Simulation summary

Crystal  System  Method  Remark  Segregation energy relative to a substitutional site in bulk CuAl<sub>2</sub> (negative = favorable segregation) [eV]
Al-site Ru at the symmetric tilt grain boundary with (101) boundary plane and [010] tilt axis in θ-CuAl<sub>2</sub>  substitutional at an Al site 3.5 Å from the GB plane, one solute per 0.92 nm²  DFT-r2SCAN  not checked against measurements; a lower structure of the clean boundary exists  -0.13